DFT results

## Ga7AlAs8(100) in F-43m, terminated by half a plane of Ga over 4 As, from the bulk band edges
r²SCAN results
ionisation energy: 4.87 eV

## Zn3Mo2O9 in P21/m, O vacancy, site 2e at 0.34 0.25 0.74
DD-RSH-CAM results
remark: further charges may be stable
transition level ε(2+/0) measured from the VBM: 3.96 eV
transition level ε(2+/0) measured down from the CBM: 2.57 eV
transition level ε(0/1-) measured from the VBM: 5.13 eV
transition level ε(0/1-) measured down from the CBM: 1.40 eV

## Ta0.75Cr0.25B2 in P6/mmm, configurationally random alloy
r²SCAN results
ΔH_mix: -9.8 meV atom⁻¹
regular solution parameter Ω: -0.157 eV per shared site
ρ: 10.57 g cm⁻³
volume expansion relative to Vegard's rule: 1.6 %

## Ag2BeSiS4 in I-4, antisite Si on the S sublattice
HSE results
transition level ε(1-/2-) measured from the VBM: 2.97 eV
transition level ε(1-/2-) measured down from the CBM: 0.41 eV

## Ruddlesden-Popper Sr2HfO4 in I4/mmm, interstitial Hf, in the growth that favours it most
r2SCAN with HSE06 band edges results
remark: further charges may be stable; The perfect crystal gains by a distortion that a defect or a carrier set off in another calculation, so it is probably unstable at 0 K, and these numbers are for the undistorted form
energy of defect formation with the Fermi level at the gap centre: -0.80 eV

## alpha-cristobalite GeO2 in P41212, O vacancy
DD-RSH-CAM results
transition level ε(2+/0) measured from the VBM: 3.55 eV
transition level ε(2+/0) measured down from the CBM: 4.63 eV
transition level ε(0/1-) measured from the VBM: 7.96 eV
transition level ε(0/1-) measured down from the CBM: 0.23 eV

## NaY(PO4)F in C2/m, Mg on Na's site
HSE results
transition level ε(1+/0) measured from the VBM: 6.39 eV
transition level ε(1+/0) measured down from the CBM: 1.13 eV
transition level ε(0/1-) measured from the VBM: 6.63 eV
transition level ε(0/1-) measured down from the CBM: 0.89 eV

## pseudowollastonite (CaSiO3) in C2/c, (112) surface, terminated by O (out of SiO4) over Ca (out of CaSi), O, half a plane of Ca2Si2O4, O, O, Si (out of CaSi), CaO2, SiO3 (out of SiO4) and Ca2SiO2
r²SCAN results
E − E_VBM of occupied surface states: 1.26 eV
mean of the two principal surface stresses (tension positive): 0.3 N/m